Calculated properties

protolytic elimination of HBr from TiBr4 + CH3CH2OH to form Ti(CH3CH2O)Br3 in the gas phase; r2SCAN-D4//ωB97X-D3(BJ) (remark: the same calculation in ωB97M-V missed its lab check on transition metals' reaction enthalpies); enthalpy change from reactants to products at 298 K: -22.0 kJ/mol
protolytic elimination of CH3OH from Ta(CH3O)5 + HCl to form Ta(CH3O)4Cl in the gas phase; PW6B95-D3(BJ)//ωB97X-D3(BJ) (remark: the same calculation in ωB97M-V missed its lab check on transition metals' reaction enthalpies); enthalpy change from reactants to products at 298 K: -33.9 kJ/mol
MoO2Br2 + Ga(CH3)3 → MoO2(CH3)Br + Ga(CH3)2Br (gas-phase ligand exchange); r2SCAN-D4//ωB97X-D3(BJ) (remark: not checked against measurements); enthalpy change from reactants to products at 298 K: -30.4 kJ/mol
the gas-phase protolysis SiHCl2OH + H2O → SiCl2(OH)2 + H2; r2SCAN-D4//ωB97X-D3(BJ); enthalpy change from reactants to products at 298 K: -106.6 kJ/mol
the gas-phase abstraction Ga(CH3)3 + Br → Ga(CH2)(CH3)2 + HBr; PBE0-D3(BJ)//ωB97X-D3(BJ); enthalpy change from reactants to products at 298 K: 45.8 kJ/mol
V(N(CH3)2)4 + CH3OH → V(N(CH3)2)3(CH3O) + HN(CH3)2 (gas phase); PBE0-D3(BJ)//ωB97X-D3(BJ) (remark: the same calculation in ωB97M-V missed its lab check on transition metals' reaction enthalpies); enthalpy change from reactants to products at 298 K: -36.7 kJ/mol
the gas-phase reaction Ru(EtCp)(dmpd) + Si(NH2)4 → Ru(EtCp)(NH2) + Si(NH2)3(CH(C(CH2)(CH3))2), second reactant: a molecular model of an amino group; surface modeled: silicon nitride; dmpd: 2,4-dimethylpentadienyl; PBE0-D3(BJ)//ωB97X-D3(BJ) (remark: not checked against measurements); enthalpy change from reactants to products at 298 K: 294.1 kJ/mol
Zr(CH3)3Cl + Al(CH3)3 → Zr(CH3)4 + Al(CH3)2Cl (gas-phase ligand exchange); ωB97M-V//ωB97X-D3(BJ) (remark: not checked against measurements); enthalpy change from reactants to products at 298 K: 42.8 kJ/mol; Gibbs free energy of the products relative to the reactants at 100 °C and 1 bar: 38.5 kJ/mol; Gibbs free energy of the products relative to the reactants at 200 °C and 1 bar: 37.2 kJ/mol; Gibbs free energy of the products relative to the reactants at 300 °C and 1 bar: 35.8 kJ/mol; Gibbs free energy of the products relative to the reactants at 400 °C and 1 bar: 34.3 kJ/mol